Computed values

| Formula | Theory | Closest atomic contact across the interface [angstrom] | Interface dipole potential [eV] |
|---|---|---|---|
| Fd-3m NdMg2(100) on Pbam PbZrO3(001) | r2SCAN+rVV10 | 2.11 | 1.44 |
| P213 RhSi(110) on I4mm BaSrTi2O6(100) [perovskite (110)] | r2SCAN+rVV10 | 1.64 | 1.28 |
| cubic CdSe (110) with a TaB (010) overlayer | r2SCAN+rVV10 | 2.60 | 0.04 |
| ZnFe2O4 (110) with a Th (110) overlayer | r2SCAN+rVV10 | 2.17 | -2.00 |